Relaxed structures from a DFT study of Zn on Si's site at the 30° Shockley partial in Si (Fd-3m)

They can include metastable forms and reference structures, such as a clean host or a free molecule. Learned potentials proposed many of the starting structures, and made any amorphous part.

The defect in the dipole's cell (Si575Zn, charge -2), relaxed in r2SCAN:
576
Lattice="20.5541 -18.8822 0.9265 19.5229 18.8822 -0.7957 0 0 15.3992" pbc="T T T"
Si 11.994 9.022 -0.317
Si 27.567 9.823 -0.266
Si 16.499 5.89 -0.152
Si 25.383 6.671 -0.178
Si 25.361 9.019 -0.186
Si 14.231 9.815 -0.2
Si 14.25 12.185 -0.187
Si 16.551 3.534 -0.087
Si 23.229 3.529 -0.077
Si 23.172 5.882 -0.127
Si 18.725 6.669 -0.124
Si 18.704 9.027 -0.138
Si 20.929 9.808 -0.134
Si 20.938 12.165 -0.104
Si 16.497 12.954 -0.112
Si 23.158 12.951 -0.131
Si 23.195 15.307 -0.064
Si 21.02 2.74 -0.05
Si 16.576 15.313 -0.03
Si 18.812 16.105 -0.006
Si 12.38 -0.411 0.138
Si 14.552 0.389 0.065
Si 21.121 0.385 0.056
Si 25.746 -2.753 0.241
Si 12.422 -2.779 0.264
Si 10.289 -6.036 0.435
Si 10.285 -3.727 0.435
Si 30.307 -3.422 0.42
Si 30.333 -5.82 0.485
Si 8.048 -6.727 0.555
Si 5.879 -2.772 0.672
Si 32.594 -2.723 0.816
Si 5.952 -0.391 0.849
Si 3.788 0.411 0.942
Si 39.553 -0.407 1.071
Si 37.361 0.396 1.122
Si 4.064 2.766 1.163
Si 6.333 3.534 1.242
Si 32.823 -0.38 1.277
Si 6.378 5.9 1.317
Si 33.113 3.608 1.435
Si 33.131 5.946 1.481
Si 8.628 6.655 1.516
Si 30.904 2.87 1.647
Si 28.7 6.715 1.606
Si 28.687 9.053 1.63
Si 10.879 9.849 1.576
Si 9.187 -0.624 1.716
Si 10.951 2.695 1.679
Si 13.137 5.877 1.682
Si 26.501 5.901 1.738
Si 15.355 9.034 1.738
Si 24.253 9.802 1.748
Si 24.35 2.743 1.849
Si 13.176 3.515 1.762
Si 26.546 3.55 1.786
Si 19.842 5.881 1.809
Si 15.367 6.671 1.759
Si 22.06 6.665 1.798
Si 22.037 9.018 1.787
Si 17.589 9.811 1.786
Si 17.604 12.171 1.815
Si 24.254 12.15 1.775
Si 19.835 12.954 1.832
Si 28.828 -0.383 1.927
Si 24.483 0.388 1.929
Si 17.68 2.744 1.86
Si 19.897 3.527 1.864
Si 19.895 15.311 1.909
Si 22.118 16.108 1.888
Si 15.598 -0.402 2.038
Si 22.275 -0.4 1.973
Si 11.247 0.368 2.035
Si 17.802 0.391 2
Si 17.964 -16.117 2.097
Si 20.189 -15.319 2.08
Si 20.172 -3.534 2.114
Si 15.724 -2.756 2.124
Si 22.386 -2.754 2.118
Si 20.24 -12.962 2.15
Si 15.82 -12.159 2.205
Si 22.47 -12.176 2.167
Si 15.822 -9.81 2.229
Si 22.49 -9.816 2.195
Si 18.037 -9.027 2.191
Si 24.722 -9.035 2.241
Si 18.017 -6.674 2.178
Si 24.715 -6.671 2.218
Si 13.57 -5.907 2.241
Si 20.234 -5.889 2.167
Si 13.526 -3.554 2.19
Si 26.906 -3.519 2.207
Si 11.387 -9.067 2.348
Si 26.948 -5.884 2.292
Si 9.172 -2.884 2.326
Si 29.139 -2.71 2.294
Si 30.89 0.609 2.258
Si 29.202 -9.843 2.398
Si 11.375 -6.729 2.37
Si 31.444 -6.648 2.453
Si 6.943 -5.956 2.5
Si 6.964 -3.618 2.546
Si 33.696 -5.899 2.661
Si 33.735 -3.532 2.734
Si 7.258 0.368 2.697
Si 36.01 -2.776 2.82
Si 2.718 -0.405 2.862
Si 0.526 0.399 2.915
Si 36.287 -0.419 3.04
Si 34.119 0.377 3.13
Si 7.478 2.709 3.15
Si 34.195 2.759 3.309
Si 32.026 6.715 3.425
Si 9.749 3.437 3.535
Si 29.791 3.713 3.54
Si 9.753 5.829 3.476
Si 29.785 6.021 3.543
Si 11.989 9.037 3.533
Si 11.989 6.654 3.577
Si 27.582 9.809 3.584
Si 14.321 2.73 3.726
Si 27.65 2.767 3.708
Si 16.494 5.885 3.7
Si 23.181 5.883 3.721
Si 18.721 6.666 3.727
Si 25.389 6.682 3.668
Si 18.706 9.024 3.712
Si 25.365 9.03 3.664
Si 14.229 9.82 3.651
Si 20.93 9.808 3.715
Si 14.245 12.191 3.679
Si 20.945 12.165 3.744
Si 16.49 12.957 3.744
Si 23.168 12.952 3.717
Si 27.7 0.398 3.826
Si 21.025 2.743 3.798
Si 16.545 3.526 3.765
Si 23.234 3.528 3.771
Si 16.542 15.318 3.823
Si 23.224 15.309 3.781
Si 18.786 16.106 3.843
Si 18.956 -0.396 3.916
Si 25.526 -0.399 3.905
Si 14.441 0.382 3.946
Si 21.16 0.389 3.893
Si 21.275 -16.114 3.998
Si 16.879 -15.317 4.046
Si 23.517 -15.319 4.022
Si 19.047 -2.75 4.025
Si 12.227 -0.429 4.045
Si 16.916 -12.961 4.111
Si 23.577 -12.959 4.095
Si 19.135 -12.173 4.085
Si 19.146 -9.816 4.113
Si 21.37 -9.032 4.117
Si 21.353 -6.675 4.101
Si 16.903 -5.893 4.104
Si 23.579 -5.896 4.128
Si 16.843 -3.541 4.051
Si 23.526 -3.538 4.06
Si 12.416 -2.775 4.122
Si 25.749 -2.748 4.098
Si 25.819 -12.182 4.16
Si 12.507 -9.836 4.245
Si 25.847 -9.814 4.181
Si 14.712 -9.031 4.164
Si 14.693 -6.682 4.155
Si 28.094 -6.651 4.249
Si 28.087 -9.032 4.298
Si 10.245 -5.915 4.292
Si 30.335 -5.835 4.35
Si 10.226 -3.554 4.299
Si 30.336 -3.445 4.283
Si 8.046 -6.726 4.407
Si 5.924 -2.791 4.513
Si 6.134 -0.428 4.636
Si 32.626 -2.74 4.667
Si 3.926 0.394 4.746
Si 30.93 0.606 4.714
Si 32.982 -0.407 5.032
Si 39.489 -0.407 4.96
Si 37.294 0.393 5.027
Si 4.084 2.758 5.002
Si 6.347 3.524 5.076
Si 6.387 5.893 5.16
Si 33.13 3.607 5.257
Si 33.137 5.945 5.325
Si 30.929 2.859 5.372
Si 8.633 6.653 5.362
Si 10.876 9.851 5.433
Si 10.923 2.681 5.543
Si 13.129 5.863 5.528
Si 28.696 6.72 5.506
Si 28.687 9.056 5.505
Si 13.162 3.497 5.611
Si 26.538 3.555 5.629
Si 26.495 5.905 5.588
Si 15.361 6.664 5.608
Si 22.062 6.664 5.645
Si 15.352 9.029 5.587
Si 22.036 9.017 5.636
Si 17.588 9.807 5.632
Si 24.252 9.8 5.601
Si 24.249 12.147 5.631
Si 28.978 -0.361 5.686
Si 17.685 2.745 5.708
Si 24.343 2.745 5.705
Si 19.901 3.528 5.713
Si 19.844 5.882 5.657
Si 17.607 12.167 5.662
Si 19.839 12.952 5.676
Si 19.902 15.311 5.742
Si 22.128 16.108 5.722
Si 15.633 -0.402 5.845
Si 22.247 -0.401 5.849
Si 17.829 0.392 5.822
Si 24.444 0.39 5.827
Si 20.179 -15.319 5.937
Si 17.951 -16.119 5.957
Si 20.235 -12.961 6.004
Si 22.465 -12.172 6.02
Si 22.489 -9.811 6.046
Si 18.038 -9.027 6.043
Si 18.015 -6.674 6.032
Si 20.232 -5.891 6.02
Si 13.533 -3.557 6.041
Si 20.169 -3.536 5.959
Si 15.729 -2.756 5.97
Si 22.383 -2.755 5.962
Si 11.09 0.349 5.986
Si 15.824 -12.158 6.05
Si 15.822 -9.809 6.079
Si 24.723 -9.029 6.095
Si 24.72 -6.664 6.07
Si 13.576 -5.91 6.084
Si 26.955 -5.873 6.148
Si 26.919 -3.503 6.06
Si 29.164 -2.695 6.133
Si 11.387 -9.068 6.174
Si 11.379 -6.732 6.172
Si 29.202 -9.845 6.252
Si 31.436 -6.645 6.331
Si 9.146 -2.874 6.306
Si 6.937 -5.959 6.355
Si 6.946 -3.622 6.426
Si 33.686 -5.893 6.528
Si 33.716 -3.523 6.626
Si 35.987 -2.769 6.686
Si 2.779 -0.404 6.656
Si 0.585 0.398 6.723
Si 7.092 0.395 6.651
Si 36.146 -0.403 6.939
Si 9.142 -0.621 6.961
Si 7.449 2.725 7.02
Si 33.933 0.411 7.055
Si 34.153 2.775 7.17
Si 9.746 5.832 7.33
Si 32.028 6.715 7.272
Si 9.733 3.444 7.39
Si 29.85 3.539 7.382
Si 29.83 5.9 7.386
Si 11.989 6.643 7.421
Si 11.995 9.017 7.376
Si 27.567 9.823 7.435
Si 27.652 2.776 7.543
Si 16.499 5.89 7.548
Si 25.383 6.67 7.523
Si 25.361 9.019 7.515
Si 14.229 9.817 7.499
Si 14.247 12.187 7.534
Si 27.843 0.439 7.621
Si 14.332 2.736 7.572
Si 16.551 3.533 7.613
Si 23.229 3.529 7.625
Si 23.172 5.882 7.573
Si 18.725 6.67 7.576
Si 18.704 9.027 7.563
Si 20.929 9.808 7.566
Si 20.938 12.165 7.596
Si 16.495 12.955 7.586
Si 23.158 12.951 7.569
Si 23.195 15.307 7.635
Si 25.636 -0.396 7.722
Si 21.02 2.74 7.65
Si 16.57 15.314 7.659
Si 18.809 16.105 7.679
Si 21.288 -16.115 7.84
Si 12.38 -0.411 7.839
Si 18.917 -0.398 7.778
Si 14.553 0.389 7.765
Si 21.122 0.385 7.758
Si 16.856 -15.322 7.902
Si 23.528 -15.322 7.862
Si 23.582 -12.962 7.939
Si 19.128 -12.175 7.937
Si 16.842 -3.538 7.903
Si 23.522 -3.532 7.9
Si 19.05 -2.752 7.877
Si 25.743 -2.749 7.945
Si 16.906 -12.964 7.964
Si 25.824 -12.188 8.005
Si 19.146 -9.818 7.963
Si 25.849 -9.818 8.03
Si 14.707 -9.035 8.015
Si 21.37 -9.031 7.968
Si 14.683 -6.685 8.008
Si 21.359 -6.673 7.951
Si 16.894 -5.893 7.956
Si 23.585 -5.891 7.981
Si 12.422 -2.779 7.965
Si 12.493 -9.821 8.094
Si 28.093 -6.648 8.109
Si 10.288 -6.035 8.135
Si 10.285 -3.727 8.136
Si 28.087 -9.031 8.151
Si 30.326 -5.818 8.225
Si 30.291 -3.419 8.161
Si 8.048 -6.727 8.255
Si 5.879 -2.773 8.371
Si 5.952 -0.391 8.549
Si 32.581 -2.729 8.562
Si 3.787 0.409 8.641
Si 39.55 -0.409 8.767
Si 37.358 0.394 8.824
Si 4.064 2.764 8.862
Si 6.332 3.532 8.941
Si 32.812 -0.385 8.998
Si 6.378 5.896 9.018
Si 33.108 3.605 9.135
Si 33.13 5.942 9.179
Si 8.626 6.654 9.215
Si 28.701 6.713 9.308
Si 28.688 9.052 9.33
Si 10.886 9.836 9.264
Si 9.186 -0.624 9.416
Si 10.95 2.696 9.379
Si 30.902 2.856 9.354
Si 13.136 5.88 9.379
Si 26.504 5.893 9.436
Si 15.352 9.035 9.438
Si 24.253 9.8 9.449
Si 24.352 2.742 9.548
Si 13.175 3.518 9.46
Si 26.552 3.541 9.487
Si 19.842 5.881 9.509
Si 15.366 6.672 9.457
Si 22.06 6.664 9.499
Si 22.036 9.018 9.487
Si 17.586 9.813 9.484
Si 24.253 12.149 9.475
Si 17.602 12.174 9.516
Si 19.834 12.955 9.53
Si 28.809 -0.39 9.606
Si 24.485 0.388 9.636
Si 17.681 2.744 9.56
Si 19.899 3.526 9.565
Si 19.888 15.312 9.602
Si 22.113 16.107 9.584
Si 15.598 -0.401 9.739
Si 22.279 -0.401 9.673
Si 11.247 0.369 9.735
Si 17.804 0.391 9.701
Si 17.961 -16.119 9.797
Si 20.186 -15.32 9.779
Si 20.239 -12.963 9.85
Si 20.182 -3.534 9.81
Si 15.726 -2.755 9.826
Si 22.4 -2.755 9.816
Si 15.819 -12.16 9.905
Si 22.468 -12.176 9.867
Si 15.822 -9.811 9.929
Si 22.49 -9.816 9.895
Si 18.038 -9.027 9.891
Si 24.721 -9.033 9.944
Si 18.019 -6.674 9.878
Si 24.724 -6.668 9.921
Si 13.571 -5.907 9.941
Si 20.236 -5.89 9.868
Si 13.528 -3.553 9.891
Si 26.913 -3.502 9.889
Si 11.387 -9.067 10.048
Si 26.953 -5.872 10.01
Si 9.17 -2.884 10.027
Si 29.116 -2.681 10.021
Si 30.871 0.595 9.969
Si 29.204 -9.846 10.104
Si 11.376 -6.729 10.07
Si 31.435 -6.674 10.189
Si 6.942 -5.956 10.2
Si 6.962 -3.618 10.246
Si 33.681 -5.891 10.371
Si 7.257 0.367 10.397
Si 33.744 -3.522 10.483
Si 36.014 -2.781 10.509
Si 2.715 -0.405 10.56
Si 0.523 0.396 10.613
Si 36.285 -0.424 10.739
Si 34.123 0.387 10.838
Si 7.477 2.708 10.85
Si 34.197 2.763 11.008
Si 32.025 6.713 11.124
Si 9.748 3.437 11.234
Si 29.792 3.707 11.244
Si 9.753 5.829 11.175
Si 29.787 6.016 11.243
Si 11.988 9.034 11.232
Si 11.989 6.654 11.277
Si 27.582 9.808 11.284
Si 14.319 2.736 11.426
Si 27.654 2.756 11.412
Si 16.493 5.886 11.399
Si 23.182 5.881 11.421
Si 18.72 6.667 11.426
Si 25.393 6.674 11.369
Si 18.703 9.025 11.411
Si 25.367 9.024 11.363
Si 14.227 9.821 11.351
Si 20.929 9.809 11.415
Si 14.243 12.192 11.378
Si 20.943 12.167 11.443
Si 16.488 12.959 11.443
Si 23.166 12.952 11.416
Si 27.715 0.389 11.532
Si 21.029 2.741 11.498
Si 16.544 3.528 11.465
Si 23.238 3.526 11.472
Si 16.545 15.321 11.521
Si 23.216 15.31 11.48
Si 18.786 16.105 11.542
Si 18.959 -0.396 11.616
Si 25.537 -0.403 11.607
Si 14.44 0.386 11.646
Si 21.165 0.387 11.595
Si 21.272 -16.118 11.696
Si 16.879 -15.314 11.746
Si 23.513 -15.324 11.721
Si 16.85 -3.54 11.75
Si 19.057 -2.75 11.724
Si 12.227 -0.428 11.745
Si 16.917 -12.959 11.811
Si 23.572 -12.966 11.794
Si 19.136 -12.171 11.784
Si 19.148 -9.815 11.813
Si 21.371 -9.03 11.817
Si 21.358 -6.673 11.801
Si 16.904 -5.893 11.803
Si 23.584 -5.893 11.829
Si 23.54 -3.535 11.763
Si 12.416 -2.775 11.821
Si 25.764 -2.752 11.799
Si 25.812 -12.191 11.859
Si 12.508 -9.838 11.944
Si 25.843 -9.827 11.88
Si 14.713 -9.031 11.863
Si 14.694 -6.682 11.854
Si 28.126 -6.666 11.949
Zn 30.364 -3.436 11.939
Si 28.073 -9.036 11.997
Si 10.245 -5.916 11.992
Si 30.336 -5.812 12.047
Si 10.226 -3.555 11.999
Si 8.046 -6.727 12.107
Si 5.919 -2.791 12.213
Si 6.132 -0.429 12.336
Si 32.614 -2.73 12.396
Si 3.924 0.392 12.445
Si 30.94 0.579 12.427
Si 33.01 -0.415 12.738
Si 39.489 -0.408 12.659
Si 37.295 0.392 12.724
Si 4.083 2.757 12.701
Si 6.346 3.523 12.776
Si 6.386 5.891 12.858
Si 33.127 3.605 12.956
Si 33.137 5.942 13.024
Si 30.929 2.839 13.07
Si 8.632 6.653 13.062
Si 10.882 9.846 13.139
Si 10.922 2.682 13.243
Si 13.126 5.87 13.232
Si 28.697 6.718 13.205
Si 28.687 9.054 13.204
Si 13.16 3.502 13.314
Si 26.544 3.545 13.334
Si 26.498 5.896 13.291
Si 15.36 6.665 13.308
Si 22.062 6.664 13.344
Si 15.351 9.028 13.284
Si 22.036 9.017 13.335
Si 17.586 9.808 13.333
Si 24.252 9.798 13.299
Si 24.249 12.147 13.329
Si 28.984 -0.396 13.395
Si 17.685 2.746 13.406
Si 24.347 2.741 13.406
Si 19.902 3.528 13.411
Si 19.844 5.882 13.356
Si 17.607 12.169 13.36
Si 19.838 12.953 13.377
Si 19.896 15.311 13.446
Si 22.124 16.108 13.425
Si 15.633 -0.401 13.543
Si 17.829 0.393 13.521
Si 24.451 0.387 13.526
Si 20.178 -15.32 13.636
Si 22.253 -0.402 13.551
Si 17.951 -16.12 13.656
Si 20.235 -12.961 13.703
Si 15.823 -12.158 13.75
Si 22.465 -12.172 13.719
Si 22.491 -9.811 13.746
Si 18.039 -9.026 13.742
Si 18.017 -6.673 13.731
Si 20.234 -5.89 13.719
Si 13.534 -3.557 13.739
Si 20.178 -3.535 13.662
Si 15.731 -2.755 13.667
Si 22.394 -2.756 13.666
Si 11.09 0.35 13.685
Si 15.823 -9.809 13.779
Si 24.723 -9.028 13.791
Si 24.731 -6.662 13.768
Si 13.576 -5.91 13.783
Si 26.964 -5.864 13.83
Si 26.939 -3.49 13.774
Si 29.168 -2.715 13.807
Si 29.205 -9.847 13.945
Si 11.387 -9.07 13.873
Si 11.379 -6.733 13.871
Si 31.433 -6.663 13.988
Si 9.144 -2.873 14.005
Si 6.936 -5.959 14.054
Si 6.944 -3.622 14.124
Si 33.677 -5.885 14.219
Si 33.752 -3.511 14.291
Si 36.007 -2.772 14.399
Si 2.778 -0.404 14.357
Si 0.584 0.398 14.423
Si 7.091 0.395 14.351
Si 36.152 -0.403 14.64
Si 9.142 -0.62 14.66
Si 33.948 0.432 14.741
Si 7.448 2.726 14.72
Si 34.161 2.787 14.87
Si 9.746 5.833 15.029
Si 32.028 6.713 14.971
Si 9.733 3.445 15.091
Si 29.848 3.538 15.072
Si 29.83 5.898 15.085
Si 11.988 6.646 15.132
Si 27.857 0.423 15.312
Si 14.332 2.736 15.272
Si 27.653 2.767 15.259
Si 25.645 -0.399 15.425
Si 21.288 -16.115 15.539
Si 18.916 -0.398 15.478
Si 16.862 -15.315 15.601
Si 23.528 -15.321 15.561
Si 23.583 -12.961 15.638
Si 19.131 -12.172 15.636
Si 21.36 -6.672 15.65
Si 16.842 -3.539 15.601
Si 23.523 -3.531 15.618
Si 19.049 -2.752 15.575
Si 16.91 -12.959 15.663
Si 25.825 -12.188 15.703
Si 19.148 -9.815 15.663
Si 25.85 -9.817 15.726
Si 14.707 -9.035 15.714
Si 21.371 -9.03 15.667
Si 14.683 -6.685 15.707
Si 16.894 -5.893 15.654
Si 23.586 -5.89 15.674
Si 12.493 -9.822 15.794
Si 28.088 -9.03 15.842
Si 28.096 -6.647 15.79
